1. cristobalite-type BPO4 (I-4), neutral P-on-B antisite, 30-atom cell, from the pure elements: DFT-r2SCAN formation enthalpy 5.83 eV
2. alpha-quartz GeO2 (P3221), neutral Ge vacancy, 27-atom cell, Ge-rich: PBE+D3 (remark: doubtful: it includes the strain energy of another functional's geometry) formation enthalpy 10.93 eV
3. orthorhombic Al5 In1 Sb6 (C222, no. 21), neutral native Al interstitial, relative to the pure elements, supercell of 24 atoms: MACE-MPA-0+D3(BJ) (machine-learned potential) formation enthalpy 1.48 eV
4. rhombohedral B1 Ga1 P2 (R3m, no. 160), neutral Cu in an interstitial position, +1% biaxial strain in the (0001) plane (cubic {111}), 28-atom supercell, referenced to the pure elements: DFT-PBEsol (remark: doubtful: it includes the strain energy of another functional's geometry) formation enthalpy 1.88 eV
5. tetragonal Ag1 Au1 Mg6 (P4/mmm, no. 123), neutral Mg on the Au site, relative to the pure elements, supercell of 32 atoms: DFT-r2SCAN (remark: doubtful: it includes the strain energy of another functional's geometry) formation enthalpy 1.86 eV
6. monoclinic Al1 As3 Ga2 (P2$_{1}$, no. 4), neutral Al on the As site (next to 1 Al and 3 Ga), relative to the pure elements, supercell of 24 atoms: r2SCAN+D3(BJ) (remark: doubtful: it includes the strain energy of another functional's geometry) formation enthalpy 3.03 eV
7. orthorhombic Ga1 Li2 (Cmcm, no. 63), neutral Ga on the Li site (8-fold site), 36-site supercell, μ_Ga at the Ga-rich limit: PET-OMat-S (machine-learned potential) formation enthalpy -0.33 eV
8. S2 W1, neutral S on the W site in a sheet, 36-site supercell, μ_S at the S-rich limit: PET-OMat-S (machine-learned potential) formation enthalpy 3.32 eV
9. triclinic Al10 Cu1 Ta1 (P$\bar{1}$, no. 2), neutral vacant Al site (next to 9 Al and 3 Cu), relative to the pure elements, supercell of 36 atoms: DFT-PBE (remark: doubtful: it includes the strain energy of another functional's geometry) formation enthalpy 0.19 eV
10. trigonal C1 W2 (P$\bar{3}$1m, no. 162), neutral vacant C site (site 1 of 2), 27-site supercell, μ_C at the C-rich limit: DFT-r2SCAN formation enthalpy 0.38 eV
11. ZrSnS2Se2 (Pm), neutral Sn-on-Se antisite (next to 2 Sn and 1 Zr), 24-atom cell, from the pure elements: PBE+D3(BJ) formation enthalpy 0.55 eV
12. Nb$_{2}$InC MAX phase, neutral native In interstitial, relative to the pure elements, supercell of 32 atoms: DFT-PBE (remark: doubtful) formation enthalpy 6.22 eV
13. monoclinic Al6 Ti1 W1 (C2/m, no. 12), neutral vacant Al site (next to 8 Al, 2 Ti and 2 W), relative to the pure elements, supercell of 24 atoms: PET-OMat-S (machine-learned potential) formation enthalpy 1.59 eV
14. hexagonal Al5 W1 (P6$_{3}$22, no. 182), neutral vacant Al site (site 1 of 3), 48-site supercell, μ_W at the W-rich limit: MACE-MPA-0 (machine-learned potential) formation enthalpy 1.34 eV
15. ferroelectric LiTaO$_{3}$ (R3c, no. 161), neutral vacant O site, relative to the pure elements, supercell of 40 atoms: DFT-PBE (remark: doubtful: it includes the strain energy of another functional's geometry) formation enthalpy 6.57 eV
16. monoclinic Hf1 O8 Ti2 Zr1 (P2, no. 3), neutral vacant O site (site 2 of 4), relative to the pure elements, supercell of 24 atoms: revTPSS (remark: doubtful: it includes the strain energy of another functional's geometry) formation enthalpy 5.72 eV
17. FeB-type TiSi (Pnma, no. 62), neutral vacant Si site, 32-site supercell, μ_Si at the Si-rich limit: DFT (LDA) (remark: doubtful: it includes the strain energy of another functional's geometry) formation enthalpy 3.21 eV
18. trigonal O2 Si1 (P3$_{1}$21, no. 152), neutral vacant O site, 27-site supercell, μ_Si at the Si-rich limit: DFT (LDA) formation enthalpy 1.07 eV
19. TaWC (P3m1), neutral Ta vacancy, 27-atom cell, from the pure elements: DFT-r2SCAN formation enthalpy 4.31 eV
20. rhombohedral Al1 N5 Sc4 (R$\bar{3}$m, no. 166), neutral Li in an interstitial position, relative to the pure elements, supercell of 40 atoms: DFT-PBE formation enthalpy 1.96 eV
21. InCu7O4 (C2/m), neutral Cu vacancy (site 3 of 4), 24-atom cell, from the pure elements: DFT-PBE formation enthalpy 0.33 eV
22. tetragonal Cd1 Li1 Pt3 Zn3 (P$\bar{4}$m2, no. 115), neutral vacant Zn site (next to 2 Cd, 2 Li, 6 Pt and 2 Zn), relative to the pure elements, supercell of 32 atoms: r2SCAN+SOC (remark: doubtful: it includes the strain energy of another functional's geometry) formation enthalpy 1.58 eV
23. tetragonal Hf1 O8 Si1 Zn4 (I$\bar{4}$, no. 82), neutral native Hf interstitial, relative to the pure elements, supercell of 28 atoms: MACE-MPA-0 (machine-learned potential) formation enthalpy 0.67 eV
24. half-Heusler ScPdSb, neutral Cu in an interstitial position, relative to the pure elements, supercell of 24 atoms: DFT-PBE (remark: doubtful: it includes the strain energy of another functional's geometry) formation enthalpy 1.23 eV
25. PbSb2O6-type SrSb$_{2}$O$_{6}$ (P$\bar{3}$1m, no. 162), neutral native Sb interstitial, relative to the pure elements, supercell of 27 atoms: DFT-PBEsol (remark: doubtful: it includes the strain energy of another functional's geometry) formation enthalpy 3.10 eV
26. rhombohedral alite (Ca$_{3}$SiO$_{5}$), neutral vacant O site (site 5 of 9), relative to the pure elements, supercell of 27 atoms: revPBE (remark: doubtful: it includes the strain energy of another functional's geometry) formation enthalpy 5.37 eV
27. rock-salt PbTe (Fm-3m), neutral Pb-on-Te antisite, 32-atom cell, Te-rich: PET-MAD-S 1.6 (machine-learned potential) formation enthalpy 3.09 eV
28. monoclinic Al1 N3 Sc2 (C2/m, no. 12), neutral Al on the Sc site (site 1 of 2), relative to the pure elements, supercell of 24 atoms: RPBE (remark: doubtful: it includes the strain energy of another functional's geometry) formation enthalpy 1.00 eV
29. monoclinic Ag1 Br4 Sb1 (P2/m, no. 10), neutral O in an interstitial position, relative to the pure elements, supercell of 24 atoms: MACE-MPA-0+D3(BJ) (machine-learned potential) formation enthalpy -0.94 eV
30. monoclinic Ni1 P1 S3 (C2/m, no. 12), neutral C in an interstitial position, relative to the pure elements, supercell of 30 atoms: PET-OMat-S (machine-learned potential) (remark: doubtful: it includes the strain energy of another functional's geometry) formation enthalpy 2.63 eV
31. wurtzite CdSe (P63mc), neutral Cd vacancy, 36-atom cell, Cd-rich: DFT-PBEsol formation enthalpy 3.30 eV
32. Si5GeN8 (Pm), neutral N vacancy (site 2 of 8), 28-atom cell, from the pure elements: DFT-PBEsol formation enthalpy 5.27 eV